First-principles data

Q: What does r²SCAN give for a Zn atom (bonded to 4 O; 3.36 Å from the defect) at an O vacancy holding one H (charge +1; as H on metal; the missing O was bonded to 2 In and 1 Zn; nearest metals Zn at 1.8 Å, In at 2.1 Å, In at 2.1 Å, Ga at 3.3 Å and Zn at 3.5 Å) in InGaZnO4 quenched into the amorphous state at 3 K ps⁻¹ (remark: not checked against measurements; a learned potential made the glass; without the cell's charged background, about 0.2 eV higher per unit of positive charge; with the core hole its sign may differ)?
A: The Zn 1s XPS binding energy shift (initial-state approximation) referenced to the mean of all Zn sites in the defect-free film is 0.65 eV and the defect-induced initial-state shift in the Zn 1s binding energy of the same atom is 0.10 eV.